Simulation summary

Calculations on Te substituting for Sb in CaZnSbH (R-3m, #166) (site fraction 1/8) with LDA (remark: doubtful: it includes the strain energy of another functional's geometry) yield a substitutional energy of 0.07 eV.
Calculations on Ta3TiV6Cu2 (R3m, #160) with PBEsol yield an electronic DOS in a window of about ±0.4 eV centered on the Fermi energy of 1.147 states/eV per atom and a mixing energy relative to Ti2V3Cu and Ta2V3Cu in the R-3m structure of 1.986 meV/atom.
Calculations on the CsAgS3(110) surface (C2/c, #15) (d_slab = 10.3 Å) with PBEsol+D3 (remark: doubtful: a label or description may not fit the structure that was computed) yield a theoretical minimum direct energy gap of 1.582 eV.
With r2SCAN, we obtain for the (10-10) surface of PdNiSn (P-62m) (6.1 Å film) an average distance from each atom to its closest neighbor of 2.579 Å, a film thickness t from the outermost nuclear positions of 4.330 Å and a minimum interatomic distance of 2.532 Å.